First-principles data

Na2ZnSiS4 (I-4) | r2SCAN | calculated direct band gap: 3.94 eV
tetragonal Hg₂GeSiP₄ (I-4, no. 82) | HSE06 | calculated direct band gap: 1.43 eV | calculated E_g (with SOC): 1.42 eV | calculated density: 5.98 g/cm3 | signed distance to the hull of all other phases (positive above): 0 meV/atom
orthorhombic Ca₄Zr₃O₁₀ (Pbca, no. 61) | HSE06 | calculated direct band gap: 5.73 eV | calculated E_g (with SOC): 5.68 eV
tetragonal BaCo₂Nb₂O₈ (I4₁/acd, no. 142) | r2SCAN+U | calculated direct band gap: 3.40 eV
Rb2SiS3 (C2/m) | HSE06 | calculated direct band gap: 4.00 eV
rhombohedral Li₂CdZnP₂ (R3m, no. 160) | HSE06 | calculated direct band gap: 1.81 eV | calculated E_g (with SOC): 1.79 eV
tetragonal Zn₅SeS₄ (I-4, no. 82) | r2SCAN+rVV10 | calculated direct band gap: 2.52 eV
Sc2(CN2)3 (R-3c) | HSE06 | calculated direct band gap: 4.69 eV